Computed values

GdB2 [C2/m] by r2SCAN meta-GGA -> largest local moment 7.00 μ_B, saturation magnetisation μ_0M_s 0.00 T, absolute value of the spin polarization at EF 0.0 %, ferromagnetic stabilization energy relative to the lowest competing magnetic order -8 meV per magnetic atom
Lu₃Se₂SI₃ [Pmmn, no. 59] by DFT (PBE) -> theoretical direct band gap 2.36 eV
potassium platinum selenide KPt₂Se₃ [R3̄m, no. 166] by HSE06 hybrid DFT -> theoretical direct band gap 1.50 eV
CoVO(PO₄) [C2/c, no. 15] by r2SCAN+rVV10 -> formation enthalpy -2.3 eV per atom